Computed values

| crystal | case | method | remark | result |
|---|---|---|---|---|
| clean W(110) | surface W atom (bonded to 10 W, and to 2 F of the adsorbate; level with the adsorbate-free surface's top heavy atom) beside reacted SF6 (split into FS (on W) and 5 × F (on W)), 0.88 nm⁻² coverage | r2SCAN ΔSCF on r2SCAN+rVV10 geometries | its lab check passed, but had no case like this; other products may be lower | W 4f7/2 core-electron binding energy (CEBE) from EF on a scale anchored to one measured line 31.55 eV; W 4f7/2 chemical shift referenced to the substrate's own W 4f7/2 line 0.16 eV; W 4f7/2 CLS in the initial-state approximation, relative to the substrate peak 0.39 eV; final-state contribution to the W 4f7/2 core-level shift relative to the substrate peak -0.23 eV |
| amorphous In-Ga-Zn-O (In:Ga:Zn = 4:2:3) | O atom (bonded to 2 In and 1 Ga; 2.52 Å from the defect) at an O vacancy holding one H (charge +1; as H on metal; the missing O was bonded to 2 In and 1 Ga; nearest metals Ga at 1.6 Å, In at 2.1 Å, In at 2.9 Å, In at 3.1 Å and Ga at 3.2 Å) | DFT (r2SCAN) | such values missed their lab check; a learned potential made the glass | ¹⁷O quadrupolar coupling constant C_Q 4.54 MHz; ηQ 0.41 |